Task: estimate the MACE-MPA-0 (machine-learned potential) result for Be2Ge (#225) (biaxial ε∥ = +1.5%, (110) plane) (remark: without LO-TO splitting).
Answer: highest optical phonon frequency at Γ 390 cm-1

Q: What does PBE give for WTiO4 (#65) (remark: without LO-TO splitting)?
A: The highest optical phonon frequency at Γ is 655 cm-1.

Q: What does EAM (force field) give for Fe7Ni (#12) (remark: without LO-TO splitting)?
A: The highest optical phonon frequency at Γ is 374 cm-1.

Task: estimate the MACE-MPA-0 (machine-learned potential) result for a sheet of ZnSiSe3 (remark: without LO-TO splitting).
Answer: highest optical phonon frequency at Γ 346 cm-1